First-principles data

| crystal | symmetry | theory | result |
|---|---|---|---|
| BiIn | I41md, tetragonal | DFT-r2SCAN | second-largest principal plasma energy ħω_p as a fraction of the largest 1; solar absorptance of a flat surface 25 %; visible light transmission (VLT) at 10 nm film thickness 12 %; plasmonic quality factor −ε_1/ε_2 at 633 nm 0.62; R(633 nm) 75 %; ΔR between polarizations at 633 nm 1 points |
| Al3Ca2Si5 | Pm, monoclinic | DFT-r2SCAN | second-largest principal plasma energy ħω_p as a fraction of the largest 0.85; solar absorptance of a flat surface 55 %; visible light transmission (VLT) at 10 nm film thickness 29 %; plasmonic quality factor −ε_1/ε_2 at 250 nm 0.78; R(250 nm) 64 %; ΔR between polarizations at 250 nm 1 points |
| CaP2Y | R-3m, rhombohedral | DFT-r2SCAN | second-largest principal plasma energy ħω_p as a fraction of the largest 1; solar absorptance of a flat surface 58 %; visible light transmission (VLT) at 200 nm film thickness 0.00 %; plasmonic quality factor −ε_1/ε_2 at 555 nm 0.00; R(555 nm) 27 %; ΔR between polarizations at 555 nm 4 points |
| Si4TiV | F222, orthorhombic | DFT-r2SCAN | second-largest principal plasma energy ħω_p as a fraction of the largest 0.95; solar absorptance of a flat surface 49 %; visible light transmission (VLT) at 10 nm film thickness 20 %; plasmonic quality factor −ε_1/ε_2 at 250 nm 0.00; R(250 nm) 54 %; ΔR between polarizations at 250 nm 1 points |